At the r2SCAN ΔSCF on r2SCAN+rVV10 geometries level, a surface Ru atom (bonded to 9 Ru, and to Cl of the adsorbate; 1.2 Å below the adsorbate-free surface's top heavy atom; one of 2 alike) beside reacted SOCl2 (split into OS (on Ru) and 2 × Cl (on Ru)) on Ru(0001) with a quarter monolayer of atomic oxygen adsorbed at hcp hollows in a (2×2) arrangement (adsorbed at a surface density of 0.99 × 10¹⁴ per cm²) (remark: other products may be lower) shows a core-level Ru 3d5/2 binding energy (from the Fermi level, calibrated to one measured line) of 279.62 eV, a core-level Ru 3d5/2 binding-energy shift (relative to the substrate's own line) of -0.38 eV, an initial-state part of the Ru 3d5/2 shift (relative to the substrate's own line) of -0.30 eV and a final-state (screening) part of the Ru 3d5/2 shift (relative to the substrate's own line) of -0.08 eV.